Computed values

At the r²SCAN level, Ru at the Σ9 (111)/(-1-15)[1-10] asymmetric tilt grain boundary in fcc Cu (substituting for Cu, 3.01 solute atoms per nm²) (remark: a lower structure may exist) shows a shortest Ru-Ru distance of 2.53 Å, a shortest Ru-Cu distance of 2.62 Å, a Bader charge of the Ru solute of -0.14 e and an expansion normal to the boundary, relative to the clean one of 0.08 Å. According to r2SCAN+rVV10, one NH3 molecule in non-crystalline As$_{2}$Se$_{3}$ (at one cell's bottleneck, centred 2.27 Å from the nearest atom of the undisturbed glass, closest contact H to Se 2.64 Å) (remark: a learned potential made the glass; a lower path may be missing) has a length of the hop over the barrier of 2.1 Å, a largest net move of an atom of the glass in the hop over the barrier of 1.2 Å, a barrier of that single hop from its shallower side (at coarser settings) of 0.20 eV and a barrier of that single hop from its deeper side (at coarser settings) of 0.31 eV. According to r2SCAN+rVV10//rev-vdW-DF2, SiF2I2 adsorbed on Mo/Si-terminated tetragonal MoSi2(110) (remark: the same calculation in rev-vdW-DF2 missed its lab check) has an adsorption energy (negative if bound) of -2.10 eV and a formation energy (against HF(g), SiH4(g), HI(g) and H2(g)) of -6.09 eV. At the r2SCAN with HSE06 band edges level, argon at an interstitial site in ordered Hf$_{0.5}$Zr$_{0.5}$O$_{2}$ [Cmmm, orthorhombic] (remark: the carriers may be the host's own; a lower state may be missing; the guest may have taken a host atom's site; a further charge may be stable) shows a highest stable charge of 2 e. According to r²SCAN, a Zn atom (with a share of the trapped electrons; neighbours O at 1.95, 1.98 and 2.05 Å; nearest metal In at 2.64 Å; 1.61 Å from the defect) at an O vacancy (charge 0; the missing O was bonded to 3 In and 1 Zn; nearest metals Zn at 1.6 Å, In at 2.0 Å, In at 2.0 Å, In at 2.9 Å and In at 3.1 Å) in a-In-Zn-O (cation ratio In:Zn = 1:1) (remark: such values missed their lab check; a learned potential made the glass) has a quadrupole coupling C_Q of ⁶⁷Zn of 10.9 MHz and a field-gradient asymmetry η of 0.72. At the PBEsol ΔSCF on r2SCAN+rVV10 geometries level, a Br atom (bonded to Hf; accepting an H bond from N; one of 4 alike) of intact adsorbed HfBr4 on fully NH-covered TiN(111), with NH on the N sites that continue the bulk lattice (coverage 1.08 per nm²) (remark: its lab check passed, but had no case like this; an idealized termination) shows a core-level Br 3d5/2 binding energy (from the Fermi level, calibrated to one measured line) of 68.27 eV. According to r²SCAN, the recoil ejection of HfF4 from the surface of fluorinated m-HfO$_{2}$(001) with 7.6 bridging F nm⁻², plus 0.9 nm⁻² O → 2 F replacements (kick along the outward normal to the group HfF4 as a whole with ligands that it shared with its neighbours, which has 3 Hf-O and 3 F-Hf bonds to the surface and whose Hf lies 1.70 Å below the highest atom, 1.06 nm² cell at 0 K) has a mean Bader charge of the O bonded to it (before the kick) of -1.32 e. According to r2SCAN+rVV10, a C atom (bonded to 2 H, O and C) of intact adsorbed BuOH on hydroxylated anatase TiO$_{2}$(001) surface (4.7 terminal OH/nm²) (coverage 0.78 per nm²) (remark: the real surface's full reconstruction is left out) has a bond length C-H of 1.09 Å, a bond length C-O of 1.45 Å, a bond length C-C of 1.51 Å and a height above the adsorbate-free surface's top heavy atom of 1.6 Å. At the PBEsol on r2SCAN geometries level, Sn migration by the vacancy mechanism in Ni2Al3 [P-3m1] (starting from Sn on Ni's site and a vacancy of Ni, whose lowest pair has Sn moved to Al's site, rich limits set by the pure elements or spontaneous vacancies, ignoring other compounds) (remark: the same calculation in r2SCAN missed its lab check; an upper bound; diffusion in real samples may be far faster) shows an activation energy of diffusion with equilibrium vacancies (Ni-rich) of 3.46 eV and an activation energy of diffusion with equilibrium vacancies (Al-rich) of 1.91 eV. At the RPBE on rescaled r2SCAN geometries level, the bound Br–vacancy pair, with the vacancy on the Ni site, in cubic Ni$_{3}$Al [Pm-3m, cubic] (Br next to 8 Ni and 4 Al, including the vacancy's formation, Br taken from Br2 gas, removed Ni referred to the pure element) (remark: not checked against measurements; run without spin, though r2SCAN would give the crystal moments) shows a solution energy (without zero-point energy) of 2.86 eV and a solution energy (with zero-point energy from r2SCAN) of 2.87 eV. According to rev-vdW-DF2, the reaction Hf(CH3O)* → Hf* + CH3O* on Hf/N-terminated HfN(100) (remark: this method puts whole depositions too far uphill) has a reaction energy (each species adsorbed separately) of 0.83 eV. At the RPBE ΔSCF on r2SCAN+rVV10 geometries level, an O atom (bonded to C; one of 2 alike) of intact adsorbed dicobalt hexacarbonyl tert-butylacetylene on adsorbate-free Ru (0001) facet (coverage 0.63 per nm²) (remark: not checked against measurements; partly dissociated, with a bond stretched by over 18%; a charge-transfer final state, so the main line may lie higher) shows a core-level O 1s binding-energy shift (relative to O bonded to C in gaseous CCTBA, after adding the adsorbate-free surface's work function) of -2.08 eV. According to PBE0-D3(BJ)//ωB97X-D3(BJ), the gas-phase dissociative ionization e⁻ + CoCp(CO)(CNMe) → CoCp(CO)⁺ + CNMe + 2 e⁻ (CNMe: methyl isocyanide) (remark: not checked against measurements; the double hybrid and the other functionals disagree; a ground state's spin is unsure) has a thermochemical threshold energy at 0 K of 8.62 eV. At the HSE06+D3(BJ)//r2SCAN+rVV10 level, Os/β-Si$_{3}$N$_{4}$(0001) (single adatom, clean surface) (remark: the same calculation in r2SCAN+rVV10 missed its lab check on metal adatoms; the surface is metastable, as it has a lower form) shows an adsorption energy from the free atom (negative if bound) of -5.921 eV. According to LAK on r2SCAN geometries, a Ga atom (bonded to 4 O; 3.39 Å from the defect) at an O vacancy holding one H (charge +1; as H on metal; the missing O was bonded to 1 In and 2 Ga; nearest metals Ga at 1.8 Å, In at 2.3 Å, Ga at 3.0 Å, Ga at 3.6 Å and Ga at 3.7 Å) in amorphous In-Ga oxide (In:Ga = 1:5) (remark: such values missed their lab check; a learned potential made the glass; includes a lasting rearrangement of the glass) has a quadrupole coupling C_Q of ⁷¹Ga of -18.2 MHz. At the r2SCAN+rVV10 on rescaled rev-vdW-DF2 geometries level, substitutional Nb at the Ir site 4.4 Å below the Al/Ir-terminated IrAl(110) surface (remark: the same calculation in rev-vdW-DF2 missed its lab check on pure metals) shows a substitution energy (Nb taken from solid Nb, Ir returned to solid Ir) of 3.00 eV. At the rev-vdW-DF2 on r2SCAN+rVV10 geometries level, the reaction Zr-O + H2 → Zr-H + H-O of one molecule with one Zr-O bond in non-crystalline Zr$_{2}$Al$_{2}$O$_{7}$ (at one 2.16 Å bond picked as typical, with the attacked Zr bonded to 6 O, and the leaving O to 1 Al and 2 Zr at angles of 117° and 125° to the bond) (remark: not checked against measurements; a learned potential made the glass; the search is unsure in glasses with a metal) shows an energy of the molecule beside the bond before it reacts (relative to the free gas and the empty glass) of 0.97 eV. According to GGA-PBEsol, zinc hopping between interstitial positions in quartz-type GeO$_{2}$ (path: the lowest for long-range travel along one line, charge +2) (remark: a rival form or path lies close; not checked against measurements) has a lowest principal value of the saddle's elastic dipole less the ground state's orientation average (positive if it expands the crystal) of -2.1 eV, a middle principal value of the saddle's elastic dipole less the ground state's orientation average (positive if it expands the crystal) of -2.1 eV and a highest principal value of the saddle's elastic dipole less the ground state's orientation average (positive if it expands the crystal) of 2.7 eV. According to r²SCAN, rs-Al$_{0.75}$Sc$_{0.25}$N with 8.33 cation% Zn and 8.33 cation% Zr (stress-free, one quasi-random Al28Sc12Zr4Zn4N48 cell) (remark: not checked against measurements) has a lattice constant a of 4.257 Å. At the rev-vdW-DF2 level, the band of the antisymmetric Si-O stretch of O bonded to two Si (one mode per cell) at the reacting site after the step O-H* + SiMe2(NMe2)2 → O-SiMe(NMe2)2* + CH4 on α-cristobalite SiO$_{2}$(101) surface with 4.9 single silanol groups per nm² (1.6 nm² cell) (remark: the product may have lower forms) shows a mean length of the stretching bonds of 1.630 Å. According to r²SCAN, Ca at the coincidence interface of Cu(111) with N-terminated TiN(111) (substituting for Cu 0.7 Å from the interface plane, one solute atom per 0.66 nm², matched at 4:3 surface cells, rotated by 30°, TiN strained by -2.4% and -2.4%) (remark: not checked against measurements; an idealized interface, with no sites tried inside the TiN; may depend strongly on the coverage; the two sides sheared, so it depends on the coverage) has a segregation energy from a substitutional site in bulk Cu (negative if bound) of -1.96 eV. At the DD-r2SCAN level, an aluminum-for-yttrium substitution paired with interstitial oxygen in C-type Y$_{2}$O$_{3}$ (in its lowest form at each charge) (remark: not checked against measurements) shows a lowest principal value of the elastic dipole (positive if it expands the crystal) (charge 0) of -9.9 eV, a middle principal value of the elastic dipole (positive if it expands the crystal) (charge 0) of -8.4 eV and a highest principal value of the elastic dipole (positive if it expands the crystal) (charge 0) of -3.8 eV. At the r2SCAN + one-dimensional multiphonon theory with HSE06 coupling level, an indium-for-gallium substitution paired with a gallium-site vacancy in GaN (net spin 2 μB at charge -1 and 1 μB at charge -2, in a metastable form at charge -2) (remark: from an extrapolated curve; other routes probably dominate; such values missed their lab check badly, and real capture can be far faster) shows a direct multiphonon capture cross-section at 300 K (hole capture at charge -2) of 2.3e-19 cm². According to r²SCAN, a zirconium-for-aluminum substitution paired with interstitial nitrogen in AlN (charge 0) (remark: such values missed their lab check) has an initial-state N 1s binding-energy shift from the perfect crystal (one atom 1.0 Å from the defect's centre) of 0.27 eV, an initial-state N 1s binding-energy shift from the perfect crystal (one atom 1.5 Å from the defect's centre) of 0.26 eV, an initial-state N 1s binding-energy shift from the perfect crystal (one atom 2.3 Å from the defect's centre) of -0.17 eV, an initial-state N 1s binding-energy shift from the perfect crystal (one atom 2.4 Å from the defect's centre) of 0.11 eV, an initial-state N 1s binding-energy shift from the perfect crystal (one atom 2.8 Å from the defect's centre) of -0.17 eV and an initial-state N 1s binding-energy shift from the perfect crystal (one atom 3.1 Å from the defect's centre, the lower in value of 2 sorts there) of -0.38 eV.